Formula  Symmetry  System  Functional  Remark  Distance from the Cu atom to its nearest neighbour, Te (charge +2) [Å]  Displacement of the Cu atom from the lattice site (charge +2) [Å]  Distance from the Cu atom to its nearest neighbour, Te (charge 0) [Å]  Displacement of the Cu atom from the lattice site (charge 0) [Å]  Distance from the Cu atom to its nearest neighbour, Te (charge -1) [Å]  Displacement of the Cu atom from the lattice site (charge -1) [Å]
Mg3CdTe4  P-43m  Cu on Cd's site, an ordered alloy  DD-RSH-CAM  this charge state isn't settled  2.57  0.63  2.69  0.00  2.67  0.01